* (100) La$_2$Ir$_2$Pt$_2$P$_3$ surface (I$\bar{4}$m2), d$_{slab}$ = 8.2 Å: DFT-HSE06 density of electronic states g(E) within roughly 0.2 eV on either side of the Fermi level 0.361 states/eV per atom
* (100) CaPdCuGa$_2$ surface (I$\bar{4}$m2), d$_{slab}$ = 4.2 Å: DFT (LDA) density of electronic states g(E) within roughly 0.2 eV on either side of the Fermi level 0.492 states/eV per atom
* (110) IrCuO$_4$ surface (I4$_1$md), d$_{slab}$ = 6.6 Å: DFT-PBEsol density of electronic states g(E) within roughly 0.2 eV on either side of the Fermi level 0.671 states/eV per atom
* (001) ordered Ta$_{0.8}$Nb$_{0.2}$ surface (I4/m), d$_{slab}$ = 11.5 Å: DFT (LDA) density of electronic states g(E) within roughly 0.2 eV on either side of the Fermi level 1.124 states/eV per atom
* HfTaNb$_2$S$_8$ (C2/m), freestanding sheet, 2 layers thick: MS0 density of electronic states g(E) within roughly 0.2 eV on either side of the Fermi level 0.347 states/eV per atom
* (10$\bar{1}$0) AuIn surface (P6$_3$/mmc), d$_{slab}$ = 14.9 Å: HISS+SOC (remark: doubtful) density of electronic states g(E) within roughly 0.2 eV on either side of the Fermi level 0.327 states/eV per atom
* (001) Ti$_6$C$_2$O surface (P4$_2$/mnm), d$_{slab}$ = 4.6 Å: rMS-RPBEl density of electronic states g(E) within roughly 0.2 eV on either side of the Fermi level 1.000 states/eV per atom
* (110) Co$_2$Ni$_3$ surface (I4/mmm), d$_{slab}$ = 6.9 Å: DFT-HSE06 (remark: doubtful: the cells may be in different spin or electronic states, so their differences needn't come from the stated change) density of electronic states g(E) within roughly 0.2 eV on either side of the Fermi level 0.140 states/eV per atom, spin polarization around the Fermi energy 31.78 %
* (100) MgMo$_2$Si$_2$ surface (P4/mbm), d$_{slab}$ = 6.6 Å: TM density of electronic states g(E) within roughly 0.2 eV on either side of the Fermi level 1.014 states/eV per atom
* (10$\bar{1}$0) Y$_3$Sb$_2$S surface (P$\bar{3}$m1), d$_{slab}$ = 14.4 Å: r2SCAN+rVV10 (remark: doubtful) density of electronic states g(E) within roughly 0.2 eV on either side of the Fermi level 0.431 states/eV per atom
* (100) Zr$_2$NiCu surface (P2$_1$/m), d$_{slab}$ = 9.9 Å: HSEsol+SOC density of electronic states g(E) within roughly 0.2 eV on either side of the Fermi level 0.649 states/eV per atom
* (010) MgAuAg$_3$ surface (Cmcm), d$_{slab}$ = 10.4 Å: DFT-PBEsol density of electronic states g(E) within roughly 0.2 eV on either side of the Fermi level 0.289 states/eV per atom